Simulation summary

ordered Mg₀.₈Zn₀.₂O (R3̄m) by SevenNet-l3i5 (machine-learned potential) -> shear modulus (Hill average) 85.68 GPa, Young's modulus (Hill average) 214.8 GPa, elastic constant C11 276.8 GPa, elastic constant C12 86.08 GPa, elastic constant C13 73.67 GPa, elastic constant C33 285.8 GPa
ordered NaO₃I₀.₇₅Br₀.₂₅ (R3) by MACE-MPA-0 (machine-learned potential) -> shear modulus (Hill average) 14.11 GPa, Young's modulus (Hill average) 34.48 GPa, highest zone-centre vibration of the computed cell 758.9 cm⁻¹, energy of mixing from NaO3Br and NaO3I in the P213 structure 2.129 meV/atom, Poisson's ratio (Hill average) 0.222, longitudinal speed of sound in a polycrystal 3.245 km/s